Simulation summary

K2AgSbF6 (#225) by r2SCAN => mass density 3.766 g/cm^3, average nearest-neighbour interatomic distance 2.392 Å, lattice parameter a 9.061 Å, ⟨dNN⟩ (F site, 2-fold coordination) 2.265 Å
tantalum titanium platinum silicide TaTi2PtSi4 (#47) by PBEsol => mass density 8.361 g/cm^3, average nearest-neighbour interatomic distance 2.535 Å, lattice parameter a 3.674 Å, b-axis length 4.455 Å, c 7.089 Å, ⟨dNN⟩ (Pt site, 12-fold coordination) 2.739 Å
iron zinc telluride FeZnTe2 (#115), (001) in-plane biaxial strain of +3.6% by LDA (remark: doubtful) => density of states N(E) averaged over approximately EF ± 0.4 eV 0.879 states/eV per atom
tantalum niobium tungsten carbide Ta2Nb2WC5 (#166) by PET-MAD-S 1.6 (machine-learned potential) => GH 136.0 GPa, Young's modulus E in the Hill approximation 346.4 GPa, c11 428.4 GPa, c12 145.9 GPa, c13 191.5 GPa, c33 378.5 GPa
Ge3S2Se (P2/m) by LDA => volume 19.4 Å^3/atom
NaPdPSe4 (I4/mcm) by PET-OMAD-S (machine-learned potential) => formation energy from the elements -0.42 eV/atom
zirconium niobium carbide ZrNb3C4 (#166), (0001) in-plane biaxial strain of -1% by PBEsol => calculated energy gap 0.00 eV
C (Fd-3m), +4.5% uniaxial strain along [001] by PBEsol => εs 5.9 [expt.: unstrained C (diamond, Fd-3m): static permittivity 5.7 (CVD)]
lithium silver selenide LiAgSe (#4), (001) in-plane biaxial strain of +1% by PBEsol => lattice parameter a 4.146 Å, b-axis length 7.944 Å, c 6.683 Å, mass density 5.849 g/cm^3, average nearest-neighbour interatomic distance 2.639 Å, smallest first-neighbour distance of lithium 2.606 Å
bismuth scandium aluminum oxide Bi2ScAlO6 (#123), under 10 GPa by PBEsol => lattice parameter a 5.379 Å, c 3.869 Å, mass density 8.692 g/cm^3, average nearest-neighbour interatomic distance 2.023 Å, ⟨dNN⟩ (Bi site, 12-fold coordination) 2.706 Å
Pb3ZnTe4 (R-3m) by PET-MAD-S 1.6 (machine-learned potential) => lowest zone-centre optic mode frequency (negative when imaginary) -36.98 1/cm
iridium ruthenium chloride IrRuCl6, atomically thin sheet, uniaxial Δa/a0 = +2% at fixed transverse dimensions, with a the shortest lattice vector by PW91 => work function 5.73 eV
CuNbO3 (R-3c) by PBE => bulk modulus K 208 GPa
FeCo2NiB2 (Cm) by PET-OMat-S (machine-learned potential) (remark: without LO-TO splitting) => highest phonon wavenumber at q = 0 (without LO–TO splitting) 516 1/cm
ZrSiC2 (#156) by PBE => volume 13.4 Å^3/atom
HfMnGa2 (Cmmm) by PBEsol => calculated energy gap 0.00 eV
Mg4SnSiO8 (#10) by HSE06@PBE => calculated lowest direct bandgap 5.062 eV
yttrium scandium aluminum nitride YSc3Al2N6 (#5), (001) in-plane biaxial strain of +1% by PBEsol => calculated lowest direct bandgap 1.326 eV
cesium thallium trichloride (#225), +1% uniaxial strain parallel to [110] by PBEsol => calculated lowest direct bandgap 1.333 eV
NiCu (Cmmm), at 12 GPa by PBE => calculated energy gap 0.00 eV
cadmium(II) sulfide (#186) by PBEsol => calculated lowest direct bandgap 0.899 eV [expt.: CdS (sphalerite, F-43m): band gap 2.42 eV (298 K)]
TiTaFe2 (Fm-3m) by r2SCAN (remark: doubtful) => volume 13.8 Å^3/atom
Nb7Co6 μ phase, (0001) in-plane biaxial strain of -1% by PBEsol => strain component in the direction normal to (0001) 0.839 %
hafnium nickel silicide HfNiSi2 (#25), under 10 GPa by PET-MAD-S 1.6 (machine-learned potential) => volume 13.7 Å^3/atom